Simulation summary

amorphous MgAl2O4, one Ar atom, at one cell's bottleneck, in a ring of 4 Al, 1 Mg and 5 O atoms, centred 1.12 Å from the nearest atom of the undisturbed glass, closest contact Ar to Al 2.24 Å, at the transition state | r²SCAN+rVV10 (remark: a learned potential made the glass; bonds of the glass change; a lower path may be missing) | maximum guest harmonic frequency in the frozen-host approximation: 380 cm-1 | harmonic wavenumber ν̃ of the 2nd highest guest mode in a rigid glass matrix: 300 cm-1